Computed values

Calculations on a 2D slab of PbSn3Se4 with PBEsol yield a mixing enthalpy ΔH_mix with respect to SnSe and PbSe in the same 2D structure of 2.280 meV per atom.